Simulation summary

The reaction Ru(EtCp)(dmpd) → C14H19Ru* + H* (by C-H scission; Ru(EtCp)(dmpd) = (2,4-dimethylpentadienyl)(ethylcyclopentadienyl)ruthenium) on bare Ru(0001) (1.01 nm² cell, gas at 10 Pa) was studied in transition-state theory on r2SCAN+rVV10 (remark: this method missed its lab check on sticking probabilities; a lower path may exist; assumes that the H is carried off; crowded by its periodic images; the adsorbed molecule has a nearly broken bond), where its log10 of the net rate per site in s⁻¹, ignoring competing reactions (150 °C) equals -4.7, its log10 of the net rate per site in s⁻¹, ignoring competing reactions (250 °C) equals -1.0, its log10 of the net rate per site in s⁻¹, ignoring competing reactions (350 °C) equals 1.5 and its log10 of the net rate per site in s⁻¹, ignoring competing reactions (450 °C) equals 3.2. A periodically ordered alloy containing 1 As_Si per 16 Si lattice sites in elemental silicon (Si) (Fd-3m) (cell formula Si₁₅As, SG F-43m, charge 0, tensile axis [111], other σij = 0) was studied in DFT-r2SCAN, where its strain energy (at 1% tensile strain) equals 0.9 meV/atom, its strain energy (at 2.5% tensile strain) equals 5.7 meV/atom, its strain energy (at 5% tensile strain) equals 23.0 meV/atom, its strain energy (at 7.5% tensile strain) equals 51.6 meV/atom, its strain energy (at 10% tensile strain) equals 90.4 meV/atom and its strain energy (at 12.5% tensile strain) equals 136.9 meV/atom. a near-interface Si dangling bond backed by three Si, Al₂O₃ on Si(001) (0.5 Å into the Si from interface 2, the lower (001) face of Si against Al2O3, total charge +1, reaction: Si-H + H on an anion → bare Si + H2) was studied in HISS (remark: one path at one site in one model; the same calculation in HSE06 missed its lab check), where its energy of the initial state relative to the neutral dangling bond alone, H2 in the gas and a hole at the valence edge of Si equals -2.07 eV, its energy of the transition state relative to the neutral dangling bond alone, H2 in the gas and a hole at the valence edge of Si equals 0.10 eV and its energy of the final state relative to the neutral dangling bond alone, H2 in the gas and a hole at the valence edge of Si equals -0.24 eV. the gas-phase reaction IrCp(vtms)(CO) → IrCp(vtms) + CO (vtms: vinyltrimethylsilane) was studied in r2SCAN-D4//PBE0-D3(BJ) (remark: not checked against measurements), where its bond dissociation enthalpy at 298 K equals 245.5 kJ/mol. a parallel-oriented vdW heterobilayer of ZrS₂ on GaSe whose stacking order changes from AbbA BcA to AbbA CaB by in-plane translation (anion positions in capital letters, lowest plane first, strained to remove the lattice mismatch) was studied in DFT (LDA) (remark: not checked against measurements), where its peak interlayer shear stress (out of AbbA BcA stacking) equals 407 MPa. Within harmonic transition-state theory on optB88-vdW//rev-vdW-DF2, Nb(CO)₃* → Nb(CO)₂* + CO* on Si-terminated NbSi₂(10-12) (remark: the same calculation in rev-vdW-DF2 missed its lab check on barriers) is found to have a log10 of the forward rate constant in s⁻¹ (200 °C) of 9.3, a log10 of the forward rate constant in s⁻¹ (300 °C) of 9.8, a log10 of the forward rate constant in s⁻¹ (400 °C) of 10.2 and a log10 of the backward rate constant in s⁻¹ (300 °C, per site at unit coverages) of 9.8. One HCl molecule in a-C:H (36 at.% H, C₉₆H₅₄) (TS at the bottleneck of a single cell, center 1.69 Å from the nearest atom of the guest-free glass, closest contact d(H···H) = 2.07 Å) was studied in r2SCAN+rVV10 (remark: the glass is a bond-switching model; for the intact gas, which may also react with the glass), where its harmonic wavenumber of the guest with the glass held still (highest mode) equals 2620 cm-1, its harmonic wavenumber of the guest with the glass held still (2nd highest mode) equals 560 cm-1, its harmonic wavenumber of the guest with the glass held still (3rd highest mode) equals 450 cm-1, its harmonic wavenumber of the guest with the glass held still (4th highest mode) equals 320 cm-1 and its harmonic wavenumber of the guest with the glass held still (5th highest mode) equals 150 cm-1. scission of SiCl₂I* into SiClI* and Cl* on the (100) face of the δ phase of Ni₂Si terminated by Ni (axes b < a < c) was studied in harmonic transition-state theory on r2SCAN+rVV10//rev-vdW-DF2 (remark: the same calculation in rev-vdW-DF2 missed its lab check on barriers; a bond is so stretched that an adsorbate may be little more than its pieces), where its log10 of the forward rate constant in s⁻¹ (200 °C) equals 9.4, its log10 of the forward rate constant in s⁻¹ (300 °C) equals 10.0 and its log10 of the forward rate constant in s⁻¹ (400 °C) equals 10.4. Within ωB97M-V/SMD//B3LYP-D4, the intermediate in the aqueous cleavage of the Si-Si bond of Si(SiH3)F2-SiH3 (a cluster model of silicon) by water (helped by NH3) (3 further explicit waters, etchant at 1 mol/L, associative path; at this point: adduct) is found to have a Si-Si Wiberg bond order (bond to the leaving group) of 0.92, an intrinsic atomic orbital charge on the central Si of 1.16 e, an intrinsic atomic orbital charge on the leaving Si of 0.32 e and a Si-O Wiberg bond order (new bond) of 0.68. Rh4Pb5 (Fmmm) (r2SCAN structure, axes a < b < c) was studied in LAK, where its mean Fermi velocity equals 4.79 ×10⁵ m/s. Mo self-diffusion along the coincidence interface of Mo(110) with Ru(0001) (15:16 surface unit cells, twist angle 24.7°, in-plane strain in Ru of 3% and 0.9%) was studied in RPBE (remark: the same calculation in r2SCAN missed its lab check; an idealized interface), where its activation energy including any defect formation (along [-111]) equals 2.94 eV and its activation energy including any defect formation (along [1-12]) equals 2.94 eV. N impurity at the bcc Mo Σ5 (310)[001] symmetric tilt GB (interstitial, 1.27 solute atoms/nm²) was studied in DFT-r2SCAN, where its shortest N-Mo distance equals 2.11 Å, its Bader charge of the N solute equals -1.49 e and its expansion normal to the boundary, relative to the clean one equals 0.03 Å.